Computed values

Crystal	Symmetry	System	Functional	Remark	ω_max(Γ) [1/cm]
CaCd₂ZnSe₄ (calcium cadmium zinc selenide)	R3m	-	r²SCAN+D3(BJ)	without LO-TO splitting	263
Hf₃MoN (hafnium molybdenum nitride)	Pm-3m	-	SevenNet-0 (machine-learned potential)	without LO-TO splitting	341
BaIrSiO6	P312	+2% uniaxial strain along [11-20], other dimensions held	r2SCAN	without LO-TO splitting	739
CrTiWN₃ (chromium titanium tungsten nitride)	P3m1	-	HSE06	without LO-TO splitting	674
intermetallic ScIrPtSn	I-4m2	-	HSE06	without LO-TO splitting	287
intermetallic TiAu₂Al	Fm-3m	-	PET-OMAD-S (machine-learned potential)	without LO-TO splitting	227
intermetallic Nb₃W₄Mo	P4/mmm	-	PBEsol	without LO-TO splitting	277
BaRuPb₂O₆ (barium ruthenium lead oxide)	R-3	cell parameters taken from CaRuPb₂O₆	r2SCAN	without LO-TO splitting	747